Computed values

Within DFT-PBEsol, Ba2CoAuN (P4/mmm) is found to have a B_0 of 69 GPa.

Within DFT-PBEsol, La2TeS (R3m) is found to have a B_0 of 72 GPa.